DFT results

DFT (PBEsol) predicts that Fe3GaAl2 (P4/mmm) has a softest optical mode frequency at q = 0 (negative if unstable) of 159.2 1/cm.
r2SCAN meta-GGA predicts that Pb3SnS4 (R-3m) (at 2 GPa) has a softest optical mode frequency at q = 0 (negative if unstable) of 27.92 1/cm.
r2SCAN+D3(BJ) gives β-GaSe (P6_3/mmc) a softest optical mode frequency at q = 0 (negative if unstable) of 17.92 1/cm.
rVV10 gives ordered SnPbSTe0.5Se0.5 (Pm) a softest optical mode frequency at q = 0 (negative if unstable) of 21.75 1/cm.